tin niobium oxide SnNb2O5 [P1]; r2SCAN+rVV10; ρ 5.71 g/cm^3; E_hull (compound itself excluded from the hull) 55 meV per atom; cohesive energy (E_coh) 6.42 eV per atom; total DOS at the Fermi energy 0.07 per eV per atom
akimotoite (MgSiO3) [R-3]; r2SCAN; ρ 3.80 g/cm^3; E_hull (compound itself excluded from the hull) 109 meV per atom; cohesive energy (E_coh) 5.94 eV per atom; vs experiment: density 3.8 g/cm³ (akimotoite)
yttrium bismuth nickel oxide Y2BiNiO6 [P1]; r2SCAN+U+rVV10; ρ 6.64 g/cm^3; E_hull (compound itself excluded from the hull) 76 meV per atom
Pt12(BF4)(PO4)(SO4)10 [P2]; r2SCAN; ρ 5.87 g/cm^3; E_hull (compound itself excluded from the hull) 54 meV per atom; cohesive energy (E_coh) 4.37 eV per atom
intermetallic Li2AgBi [Pnma]; r2SCAN+D4; ρ 7.12 g/cm^3; total DOS at the Fermi energy 0.033 per eV per atom
La8Fe4Ti4As3N12S [P4mm]; r2SCAN; ρ 6.36 g/cm^3; E_hull (compound itself excluded from the hull) 20 meV per atom; cohesive energy (E_coh) 5.82 eV per atom; total DOS at the Fermi energy 0.16 per eV per atom
scandium rhodium antimonide Sc2RhSb [Fm-3m]; r2SCAN; ρ 6.70 g/cm^3; E_hull (compound itself excluded from the hull) 327 meV per atom; cohesive energy (E_coh) 4.78 eV per atom; total DOS at the Fermi energy 0.65 per eV per atom
titanium aluminum phosphide Ti3AlP4 [R-3m]; r2SCAN+rVV10; ρ 3.88 g/cm^3; E_hull (compound itself excluded from the hull) 168 meV per atom; cohesive energy (E_coh) 5.10 eV per atom; total DOS at the Fermi energy 0.39 per eV per atom
lutetium iron cobalt carbide Lu4FeCo3C4 [Pmmm]; PBEsol; ρ 9.85 g/cm^3; E_hull (compound itself excluded from the hull) 12 meV per atom; total DOS at the Fermi energy 0.77 per eV per atom
CuMgOF2 [P2/m]; r2SCAN; ρ 4.42 g/cm^3; E_hull (compound itself excluded from the hull) 39 meV per atom; cohesive energy (E_coh) 4.61 eV per atom
Y6B [R-3], no spin; r2SCAN; ρ 4.19 g/cm^3; cohesive energy (E_coh) 4.37 eV per atom; total DOS at the Fermi energy 1.704 per eV per atom
Al2TiS4 [P3m1]; r2SCAN+rVV10; ρ 2.97 g/cm^3; E_hull (compound itself excluded from the hull) 66 meV per atom; cohesive energy (E_coh) 4.85 eV per atom; total DOS at the Fermi energy 0.20 per eV per atom
Sn4PoSe3 [Pm-3m]; r2SCAN+rVV10; ρ 6.63 g/cm^3; E_hull (compound itself excluded from the hull) 88 meV per atom; cohesive energy (E_coh) 3.36 eV per atom; total DOS at the Fermi energy 0.03 per eV per atom
SbSe2 [C2/m]; r2SCAN+rVV10; ρ 5.34 g/cm^3; cohesive energy (E_coh) 2.92 eV per atom
B1 calcium telluride; r2SCAN+rVV10; ρ 4.36 g/cm^3; cohesive energy (E_coh) 4.29 eV per atom; vs experiment: density 4.33 g/cm³ (B1), cohesive energy 662 kJ/mol, or 3.43 eV per atom (heats of formation)
RbLi(NO3)2 [I-42d]; r2SCAN; ρ 2.40 g/cm^3; E_hull (compound itself excluded from the hull) 27 meV per atom; cohesive energy (E_coh) 3.91 eV per atom
zirconium molybdenum nitride ZrMoN2 [Pnma]; r2SCAN; ρ 8.11 g/cm^3; E_hull (compound itself excluded from the hull) -34 meV per atom; cohesive energy (E_coh) 6.51 eV per atom; total DOS at the Fermi energy 0.29 per eV per atom
WN2 [P-6m2], no spin; r2SCAN; ρ 12.32 g/cm^3; cohesive energy (E_coh) 6.21 eV per atom; vs experiment: WN2 (phase not stated): density 7.7 g/cm³ (298 K)
hafnium iron silicide HfFeSi3 [Cmmm]; r2SCAN; ρ 7.14 g/cm^3; E_hull (compound itself excluded from the hull) 140 meV per atom; cohesive energy (E_coh) 5.38 eV per atom; total DOS at the Fermi energy 0.47 per eV per atom
ScSb3Te6 [C2/m]; r2SCAN+rVV10; ρ 6.02 g/cm^3; E_hull (compound itself excluded from the hull) 19 meV per atom; cohesive energy (E_coh) 3.20 eV per atom
BaZnPtTe3 [Cmc21]; r2SCAN; ρ 7.16 g/cm^3; E_hull (compound itself excluded from the hull) 85 meV per atom; cohesive energy (E_coh) 3.63 eV per atom
AgTa2Te4 [C2/m], no spin; r2SCAN+rVV10; ρ 8.93 g/cm^3; cohesive energy (E_coh) 4.60 eV per atom; total DOS at the Fermi energy 0.313 per eV per atom
LiMgGaAlPbBi [Pm]; r2SCAN; ρ 6.26 g/cm^3; E_hull (compound itself excluded from the hull) 54 meV per atom; cohesive energy (E_coh) 2.69 eV per atom; total DOS at the Fermi energy 0.22 per eV per atom
intermetallic HfTi4Mn2 [R-3m]; r2SCAN; ρ 7.19 g/cm^3; E_hull (compound itself excluded from the hull) 64 meV per atom; cohesive energy (E_coh) 4.53 eV per atom; total DOS at the Fermi energy 0.75 per eV per atom